HSE06 on r²SCAN geometries gives a Zn atom (bonded to 4 O at 1.95 to 2.01 Å) in amorphous InGaZnO4 of low density (5.53 g/cm³) (defect-free, quenched sample 6) (remark: such values missed their lab check; a learned potential made the glass) a quadrupole coupling C_Q of ⁶⁷Zn of 14.6 MHz.